| formula | space group | case | functional | remark | result |
|---|---|---|---|---|---|
| amorphous SiO2 with free OH at a surface density of 1.4 groups/nm² | - | recoil ejection of Si from the surface, outward normal impulse on the silicon atom, bound to the surface via 4 oxygen neighbors and recessed 1.27 Å from the highest atom, recoil energy 23.43 eV, one trajectory in a 1.45 nm² cell at 0 K | r2SCAN molecular dynamics | a learned potential made the glass | kinetic energy of the Si along the normal (at 43.38 fs) 2.79 eV; kinetic energy of the Si along the normal (at 55.38 fs) 1.84 eV; kinetic energy of the Si along the normal (at 71.88 fs) 1.31 eV; kinetic energy of the Si along the normal (at 88.38 fs) 1.10 eV |
| V_Si near the nitrided SiO2/4H-SiC interface on the polar faces | - | 5.8 Å into the 4H-SiC from interface 1, the Si face, (0001), of 4H-SiC against nitrided SiO2, at a site bonded to 4 C | HSE06 | one site in one model; the defect moves or rebonds away from this site | net spin moment (charge state +2) 0.00 μB; shortest distance across the vacancy, C-C (charge state +2) 1.50 Å |
| Al(CH3CH(CH2)CH3)I2 adsorbed on Al/Cu-terminated η2-CuAl(001) (axes b < c < a) | - | - | rev-vdW-DF2 | - | shortest bond from adsorbate Al to surface Cu 2.37 Å; shortest bond from adsorbate I to surface Al 2.77 Å; Al-C bond length within the adsorbate 1.99 Å; longest C-C bond length within the adsorbate 1.54 Å; Al-I bond length within the adsorbate 2.76 Å |
| GaAs (gallium monoarsenide) | - | Pt_i, neutral charge state | HSE06 | rough, as an atom is too loosely held to be harmonic | stretching force constant between Pt and Ga (the 3 nearest Ga) 4.8 eV/Å²; stretching force constant between Pt and As (the 3 nearest As) 4.6 eV/Å² |
| CH3CH2I* → CH2CH2I* + H* on Cp-precovered Ru(0001) (1.9 Cp/nm²) | - | A = 1.59 nm² | RPBE//rev-vdW-DF2 | the saddle is mainly another motion than the bond's breaking; a reactant or product has no intact minimum; the clean surface's cell may differ in width; the clean surface's value is doubtful; further bonds break past the saddle | energy of the transition state less that on the clean surface, both relative to the gas 0.41 eV |
| reaction 2 Ni(EtCp)2(g) + 3 AlI3(g) + 5/2 H2(g) → Ni2Al3(s) + 4 cyclo[C(CHCH3)CHCHCHCH](g) + 9 HI(g) | - | - | ωB97M-V with measured sublimation enthalpies and rev-vdW-DF2's formation energy of the solid | this method missed its lab check | reaction enthalpy at 298 K 8.38 eV |
| amorphous Ga-Zn oxide (Ga:Zn = 1:2) | - | O atom (neighbours Ga at 1.86 Å (which has 4 O), Zn at 1.95 Å (4 O), Zn at 1.97 Å (4 O), Zn at 2.20 Å (4 O)), defect-free, quenched sample 2, 1 eV broadening, energy scale calibrated to ZnO's measured peak | r2SCAN with a full core hole | not checked against measurements; a learned potential made the glass | peak cross-section of the O K-edge absorption (1st of 3 peaks) 1.18 Mb; peak cross-section of the O K-edge absorption (2nd of 3 peaks) 0.98 Mb; peak cross-section of the O K-edge absorption (3rd of 3 peaks) 0.65 Mb |
| Al7GaN8 | Cm | P_Ga, ordered phase of the alloy | DD-RSH-CAM | - | distance from the P atom to its nearest neighbour, N (charge -2) 1.82 Å; displacement of the P atom from the lattice site (charge -2) 0.59 Å |
| amorphous In-Ga-Zn oxide (In:Ga:Zn = 1:2:1) | - | Ga atom (neighbours O at 1.84, 1.88, 1.88 and 1.93 Å; nearest metal Ga at 2.85 Å; 2.32 Å from the defect) at an O vacancy holding one H (charge 0; as H on metal; the missing O was bonded to 1 In and 2 Ga; nearest metals Ga at 1.8 Å, Ga at 2.3 Å, Ga at 3.1 Å, In at 3.4 Å and Ga at 3.5 Å) | HSE06 on r2SCAN geometries | a learned potential made the glass; this form is never the stable one in HSE06 | net s spin on the atom (in its PAW sphere) 0.003 electrons; net p spin on the atom (in its PAW sphere) 0.002 electrons; net d spin on the atom (in its PAW sphere) 0.000 electrons |
| isolated slab with 8 metal-atom layers built from bulk ferroelectric Pca21 HfO2 in the (011) orientation | - | slab at -1.5% equibiaxial strain, polar axis along [001], coverage of 1 OH⁻ (positive face) and 1 H⁺ (negative face) per 36 Å² | r2SCAN on r2SCAN+rVV10 geometries | not checked against measurements; the bare film is only metastable | energy change from the bare film (per pair of charges put on the faces, taking up H2O, negative if favorable) -3.775 eV |
| amorphous InGaO_x (In/Ga = 2/1) | - | O atom (bonded to 3 In; 3.96 Å from the defect) at an O vacancy (charge 0; the missing O was bonded to 1 In and 2 Ga; nearest metals Ga at 1.7 Å, Ga at 2.0 Å, In at 2.4 Å, In at 2.9 Å and Ga at 3.7 Å) | r2SCAN | not checked against measurements; a learned potential made the glass; it may ionize in a larger cell; with the core hole its sign may differ | initial-state O 1s binding-energy shift (relative to its element's mean in the defect-free film) 0.17 eV; initial-state O 1s binding-energy shift (relative to the same atom without the defect) -0.01 eV |
| Mo substituting for Sc at the Σ5 (310)[001] symmetric tilt grain boundary in L12 Al3Sc | - | 1.89 solute atoms per nm² | LAK + Landauer transport | the same calculation in r2SCAN missed its lab check on pure metals' clean boundaries; may not be converged | specific resistance added to the clean boundary's 0.23 fΩ m²; specific resistance 2.04 fΩ m²; mean electron reflection probability 54.0 %; Landauer conductance per area 0.2651 ×10¹⁵ S/m² |
| cubic boron monoarsenide | - | V_As, total magnetization (μB): 0 for q = +1, 1 for q = 0 | DD-r2SCAN | the same atoms are lower as another defect; such values missed their lab check | vertical emission energy if radiative (electron capture at charge +1) 1.13 eV; vertical photoionization energy (electron release from charge 0) 1.25 eV; vertical emission energy if radiative (hole capture at charge 0) 0.63 eV; vertical photoionization energy (hole release from charge +1) 0.75 eV |
| α-Al2O3 | R-3c | Ta on Al's site, charge -3, spin 1/2, about C1 symmetry, nucleus: Ta with 6 O at 2.10 to 2.24 Å, part of the defect and with the most spin | HSE06 | transition-metal guests' couplings missed their lab check; this charge is never the stable one; much of the isotropic part may be the PAW potential's error; the PAW potential made test molecules' isotropic parts too large; the orbital term is left out, and may be large; the isotropic part lacks core polarization; in a test radical the isotropic part was over 25% off the all-electron value | principal ¹⁸¹Ta hyperfine value (smallest in size) -130 MHz; principal ¹⁸¹Ta hyperfine value (middle in size) -135 MHz; principal ¹⁸¹Ta hyperfine value (largest in size) -289 MHz |
| V_O–2H complex near the HfO2/Ge(001) interface | - | interface 1 (upper Ge(001) against HfO2) + 0.4 Å into a-HfO2 | HISS | one site in one model; shallow levels aren't counted; the passivant doesn't stay bonded at the defect; includes a wider rearrangement of the stack | stable charge with the Fermi level at the VBM of Ge 2 e; stable charge with the Fermi level at the CBM of Ge 0.00 e |
| WSi2 (tungsten silicide) | I4/mmm | V_W | r2SCAN | this method missed its lab check on diffusion in compounds; uses lower magnetic states in which it wasn't relaxed | migration barrier (in the basal plane) 6.33 eV; migration barrier (along c) 7.92 eV |